Simulation summary

[r2SCAN] GeO in P2_13: lowest optical phonon at the zone centre (negative if imaginary) = 117.9 cm⁻¹, mean lattice thermal conductivity at 300 K = 8.617 W/(m K), mean lattice thermal conductivity at 300 K with a single isotope of each element = 8.786 W/(m K)
[r2SCAN] NiAu5Pd2 in C222: density of states within about 0.4 eV of the Fermi level = 0.796 states/eV per atom, highest zone-centre vibration of the computed cell = 192.6 cm⁻¹, energy of mixing from Ni3Pd and Au3Pd in the I4/mmm structure = 61.82 meV/atom